Simulation summary

compound, space group, method, logarithmic volume derivative of the magnetic moment, modulus of hydrostatic compression [GPa]
IrPd2Pt6, C2/m, r²SCAN, 31.9, 250
CaCu3V4O12, "R-3, No. 148", r²SCAN+U, 0.92, 225
CrPd4Pt3, "Immm, No. 71", r²SCAN, 0.72, 207
Ti2V2Mo3, "C2/m, No. 12", r²SCAN, 6.17, 165
CaLaSi, Pnma, r²SCAN, 0.59, 48.5
Ba5Ag, "C2/m, No. 12", r²SCAN, 0.29, 10.6
TiAgZn, "P4/nmm, No. 129", r²SCAN, 2.15, 108
La4CuIn3, P4/mmm, r²SCAN, 3.92, 49.9